Simulation summary

Ba4ZrO6 (space group R-3c); phonons at Γ and the response to a field (r2SCAN); static permittivity, as AMSET was given it: 26.0; polar phonon's effective energy: 54 meV